First-principles data

Task: estimate the r²SCAN+rVV10 result for Ti4ZnBi2 in No. 140.
Answer: mass per unit volume 8.01 g/cm³, decomposition energy (negative if stable) -16 meV per atom, E_coh per atom 4.04 eV/atom and DOS(EF) 0.625 per eV per atom